Simulation summary

crystal & case & method & remark & result \\
\hline
atomic P on a single PtSe₂ sheet (1T polytype, isolated adatom) & - & r2SCAN+rVV10 & not checked against measurements; the adatom is metastable, as it's lower once it enters or rearranges the surface & adatom adsorption energy, E_ads = E(slab+atom) − E(slab) − E(atom) -1.841 eV \\
the second transition state in the aqueous cleavage of the Si-Si bond of SiH(OH)-Si on an edge of a ten-atom cage cut from silicon and capped with H, as on a (100) face (a cluster model of silicon) by HF with H3O⁺ & 3 further explicit waters, etchant at 1 mol/L, its parts already together, associative path; at this point: Si-Si breaks and 2 H transfers & B3LYP-D4/C-PCM & - & r(Si–Si_leaving) 3.496 Å; magnitude of the imaginary vibrational frequency 56 cm⁻¹ \\
reaction Ru(C2H5)Cp(CO)2* → Ru(C2H5)(CO)2* + (Cp)* on Ru(0001) precovered with 5.0 O per nm² & 1.59 nm² of surface per periodic cell & r2SCAN+rVV10//rev-vdW-DF2 & the same calculation in rev-vdW-DF2 missed its lab check on clean surfaces' barriers; the barrier may be too high, as the path starts above the reactants' lowest state; DFT didn't follow the whole path & transition-state energy relative to the adsorbed reactant 1.10 eV; TS energy vs. gas-phase reactant -1.57 eV \\
Si-O hydrolysis at Si(OH)₂-O in ring Si(OH)₂O(SiH₂O) (model cluster of strained SiO₂), NH₃-assisted, aqueous & explicit solvation by 3 further H2O, 1 mol dm⁻³ etchant, by an associative mechanism & PBE0-D3(BJ)/SMD//B3LYP-D4 & this method missed its lab check & ΔG‡ at 25 °C (maximum rise in G from the reactants or any prior minimum) 24.6 kJ/mol; decadic logarithm of the Eyring–Polanyi rate per bond in s⁻¹ at 25 °C with etchant at 1 mol dm⁻³ 8.5 \\
wurtzite-phase AlN(0001) film with top and bottom WSi₂(110) electrodes shorted together & 8 cation planes thick, tetragonal WSi2 strained to fit the film, abrupt single-domain model, polarized from bottom to top, with one N moved from the film's outermost layer into the electrode at the bottom interface, one per 75 Å², neutral cell & r2SCAN+rVV10 & not checked against measurements; an electrode reconstructed & shortest vacancy–W distance after geometry optimization 2.29 Å; shortest vacancy–Si distance after geometry optimization 2.26 Å; shortest vacancy–N distance after geometry optimization 2.92 Å; shortest vacancy–Al distance after geometry optimization 1.90 Å; distance from the moved N to the nearest W after relaxation 1.95 Å; distance from the moved N to the nearest Si after relaxation 1.79 Å \\
the reaction CoCp(CO)2* + H* → Co(CO)2* + CpH* on Si-terminated CoSi2(111) precovered with 8.1 H per nm² & 1.49 nm² cell & rev-vdW-DF2 & this method missed its lab check on clean surfaces' barriers; the layer has a lower arrangement that the search missed; the saddle has no imaginary mode on a rigid slab; a lower path, on which other bonds change too, may exist; the barrier may be too low, as DFT didn't follow the whole path; a lower path may have been missed; DFT didn't follow the whole path & ΔE‡ from the separately adsorbed reactants 2.18 eV \\
a single Co adatom on Ir(111) under 3% of biaxial tension & - & transition-state theory on PBEsol with r2SCAN+rVV10's prefactor & not checked against measurements & per-path rate constant for hopping in the lowest-barrier direction at 25 °C 200000 s⁻¹; per-path rate constant for hopping in the lowest-barrier direction at 100 °C 5.5e+06 s⁻¹; per-path rate constant for hopping in the lowest-barrier direction at 250 °C 2.4e+08 s⁻¹; per-path rate constant for hopping in the lowest-barrier direction at 400 °C 2e+09 s⁻¹ \\
GeS₂ (amorphous) & reaction Ge-S + NH3 → Ge-NH2 + H-S of one molecule with one Ge-S bond, attack at the Ge of one GeS4 unit, 2.21 Å bond taken as typical, leaving S shared by 2 Ge with a bridging angle of 99° & PBE0-D3(BJ) on r2SCAN+rVV10 geometries & barely checked against measurements; a learned potential made the glass; probably about 0.2 eV too low, to judge by coupled cluster on molecules & saddle-point energy (isolated molecule + pristine glass taken as zero) 1.15 eV; barrier height from the molecule's lowest-energy configuration adjacent to the bond 1.78 eV \\
reaction Rh(acac)(CO)2* → Rh(CH3C(O)CHC(CH2)O)(CO)2* + H* on Rh(211) precovered with 1.7 acac per nm² & 1.78 nm² cell, acac: acetylacetonate & rev-vdW-DF2 & this method missed its lab check on clean surfaces' barriers; it binds differently on the clean surface & transition-state destabilization relative to the clean surface, both energies referenced to the gas (positive = less stable) 1.52 eV \\
tetragonal (P42/nmc) Hf0.5Zr0.5O2 with Ca on 3.12% of the cation sites, compensating vacancies on 1.56% of the O sites and uncompensated vacancies on 1.56% of the O sites & stress-free, one quasi-random Zr16Hf15CaO62 cell & hybrid DFT (HSE06) & not checked against measurements & one third of the trace of the optical dielectric tensor 4.70 \\
O-site C near the a-SiO₂/a-InGaZnO₄ interface & 2.2 Å into the a-InGaZnO₄ from interface 2 & TASK & one site in one model; the glass itself may hold the carrier; includes a wider rearrangement of the stack; an unsure charge correction; the same calculation in HSE06 missed its lab check & thermodynamic transition level ε(+6/+2) relative to the valence band maximum of amorphous InGaZnO₄ 2.37 eV \\
Ge(110):F with one F per top Ge & etch step (*Ge)GeF3 + H(g) → *Ge• + GeHF3(g) (H• breaking the last Ge-Ge back bond; once the site has reacted with 2 F2), simulation cell with a 1.36 nm² cross-section parallel to the surface & HSE06-D3(BJ)//r2SCAN+rVV10 & not checked against measurements & adsorption energy E_ads prior to reaction, with negative values for exothermic adsorption -0.02 eV \\
MgO (magnesium oxide) & titanium–gallium complex (Ti_Mg–Ga_Mg), charge -1, spin 1, about C2v symmetry, nucleus: Ti with 6 O at 2.16 to 2.28 Å, part of the defect and with the most spin & DD-PBE0 on HSE06 geometries & transition-metal guests' couplings missed their lab check; the orbital term is left out, and may be large & ⁴⁷Ti anisotropic hyperfine coupling b (A∥ = a + 2b) -7.41 MHz \\
AlN(0001), with three F for every four top Al atoms & C atom (bonded to 3 H and C) of intact adsorbed EtSH, coverage 1.00 per nm² & r2SCAN ΔSCF on r2SCAN+rVV10 geometries & its lab check passed, but had no case like this; the slab has an unscreened polarization field; the slab's own field lowers the top's lines by roughly 0.55 eV against the substrate's; a bond of the surface opens & C 1s core ionization energy (relative to the vacuum level of the surface with no adsorbate, calibrated using one experimental peak) 291.43 eV \\
reaction MoCp2Cl2* → MoCpCl2* + (Cp)* on Mo(110) precovered with 14.3 Al per nm² & 1.75 nm² of surface per periodic cell & rev-vdW-DF2 & this method missed its lab check on clean surfaces' barriers; only an estimate, as no saddle converged & transition-state energy relative to the adsorbed reactant 1.07 eV; TS energy vs. gas-phase reactant -0.49 eV \\
hydroxylated monoclinic ZrO₂ (1̄11) facet with 4.5 μ-OH groups per nm² & surface O atom (bonded to H and Zr, and to Hf of the adsorbate; 0.5 Å above the adsorbate-free surface's top heavy atom) beside intact adsorbed HfF4, surface coverage 0.75 nm⁻² & r2SCAN+rVV10 & a bond of the surface opens & length of the O–H bond 0.96 Å; length of the O–Zr bond 2.18 Å; O–Hf bond length to the adsorbate 2.17 Å \\
GeH₂(GeH₃)-GeH₃ + CH3COOOH reaction (aqueous Ge-Ge oxidation, cluster model of Ge) & 3 extra explicit waters, c(etchant) = 1 mol/L, oxidation in one step & PBE0-D3(BJ)/SMD//B3LYP-D4 & this method missed its lab check; the change with temperature is unreliable; ωB97M-V's barriers for Ge and SiGe are far above those from measured etch rates & decadic logarithm of the Eyring–Polanyi rate per bond in s⁻¹ at 80 °C with etchant at 1 mol dm⁻³ -6.9 \\
In-Zn-O in the amorphous phase (In:Zn at. ratio 5:1) & O atom (neighbours In at 2.14 Å (which has 4 O), In at 2.21 Å (6 O), Zn at 2.28 Å (4 O), In at 2.33 Å (5 O)), lower-energy rearrangement of defect-free quenched sample 7, with a broadening of 1 eV, photon energies calibrated to the peak measured for ZnO & r2SCAN with a full core hole & such values missed their lab check; a learned potential made the glass & leading-edge position of the O K-edge XAS at σ_abs = 0.25 Mb 531.00 eV; O K-edge XAS intensity-weighted average energy (IWAE, 528–548 eV) 538.20 eV; position of the 1st of 3 absorption peaks at the O K edge 532.7 eV; E_peak (O K-edge XAS, 2nd of 3 peaks) 537.1 eV; O K-edge absorption peak energy (3rd of 3 peaks) 546.3 eV \\
Ti-doped GaN (P63mc, 6.25% of Ga sites substituted, 2.7×10²¹ cm⁻³) & supercell with periodic neutral dopants, lattice constants from r2SCAN for the undoped host, m site, no spin-orbit & DFT (r2SCAN) & the same calculation in HSE06 missed its lab check; another form is close in energy, and other methods may prefer it; dopant states pin the Fermi level, so the carrier count is an estimate & Drude effective mass in the c direction of the dopant-free host with the same number of electrons in rigid bands 0.280 m0; in-plane (⊥ c) electron optical mass for the rigid-band host at equal carrier concentration 0.313 m0 \\
perovskite BaZrO₃ with 1 Al_Zr and 1 Nb_Zr substitutions in 8 formula units & lowest arrangement found, stress-free, space group Pm-3m & r2SCAN+rVV10 & not checked against measurements & average Nb bond length 2.004 Å; d_min of Nb bonds 2.004 Å; ECoN(Nb) 6; largest deviation of Nb from its ideal lattice site 0.00 Å; largest deviation of O from its ideal lattice site 0.07 Å \\
amorphous In-Ga-Zn oxide (In:Ga:Zn = 1:2:1) & O atom (neighbours Ga at 1.86 Å (which has 4 O), Ga at 1.87 Å (5 O), Zn at 2.13 Å (4 O), In at 2.57 Å (7 O); 2.49 Å from the defect) at interstitial H (charge -1; as H on metal; nearest metals Zn at 1.7 Å, Ga at 1.9 Å, Zn at 2.4 Å, Ga at 2.5 Å and In at 3.4 Å) & LAK on r2SCAN geometries & such values missed their lab check; a learned potential made the glass; usually not the lowest form at this charge & C_Q (e²qQ/h) of ¹⁷O 2.68 MHz; asymmetry parameter η of the electric field gradient tensor 0.72 \\
SiO₂(101) surface (α-cristobalite) bearing 4.9 OH/nm² as single silanols & reaction O-Mn(C5H5)* + NH3 → O-Mn(NH2)* + CpH (co-reactant's ligand exchange; following O-H* + MnCp2 → O-Mn(C5H5)* + CpH; the grafted Mn is bonded to one O and one OH of the surface), cell cross-section 1.63 nm² parallel to the surface & ωB97M-V//r2SCAN+rVV10 & not checked against measurements; the reference surface isn't in its lowest form & E_ads of the unreacted molecule (negative = bound) -1.03 eV; energy change on going from the separated reactants to the separated products 0.58 eV; energy change from separated reactants to products still adsorbed on the surface -0.07 eV; energy needed to release the adsorbed product into the gas phase 0.65 eV \\
Cl-covered monoclinic HfO₂(1̄11), 9.2 Cl atoms/nm² & ligand transfer Cl* + HI → I* + HCl, which hands I to a top Hf atom (originally bonded to 4 O and 3 Cl), simulation cell with a 1.31 nm² cross-section parallel to the surface & rev-vdW-DF2//r2SCAN+rVV10 & not checked against measurements; a far lower form of the product probably exists; includes the strain of a crowded layer & reaction energy with products still adsorbed, relative to the separated reactants 0.93 eV \\
aqueous conversion of [Hf(C4H2O4)(OH)2(H2O)5] (dodecahedral, singlet, ligand bound by 1 carboxyl O) to [Hf(C4H2O4)(OH)2(H2O)2] (octahedral, singlet, ligand bound by 2 carboxyl O) & balanced by liquid water; ligand, in any protonation state: maleate & r2SCAN-D4/SMD//B3LYP-D4 with no outer waters & not checked against measurements & standard Gibbs energy change at 25 °C -24.0 kJ/mol \\